Computed values

We ran HSE on Ti on Hf's site next to interstitial O in monoclinic HfO2 (P21/c) (charge -1, spin 1/2, about C1 symmetry, nucleus: O with 3 Hf at 2.05 to 2.10 Å, 4.43 Å from the atom with the most spin) (remark: this charge is never the stable one) and found that its isotropic part of the ¹⁷O hyperfine tensor is -5.16 MHz, its electron–nuclear dipolar coupling constant T for ¹⁷O (A∥ = A_iso + 2T) is -3.06 MHz, its ∫(ρ↑ − ρ↓) dV over the atom's Voronoi cell is 0.017 electrons, its site-projected net spin of s character (PAW sphere) is 0.001 electrons and its p-projected spin magnetization within the atom's PAW sphere is 0.015 electrons.
We ran PBEsol on HSE06 geometries on the complex formed by C replacing Al and Ca replacing Al in corundum (alumina) (charge -1, spin 1/2, about C1 symmetry, nucleus: O with 1 C at 1.35 Å and 2 Al at 1.89 to 2.08 Å, 1.35 Å from the atom with the most spin) and found that its isotropic part of the ¹⁷O hyperfine tensor is -35.9 MHz, its electron–nuclear dipolar coupling constant T for ¹⁷O (A∥ = A_iso + 2T) is -12.2 MHz, its nuclear quadrupole coupling constant of ¹⁷O is -7.71 MHz and its ∫(ρ↑ − ρ↓) dV over the atom's Voronoi cell is 0.069 electrons.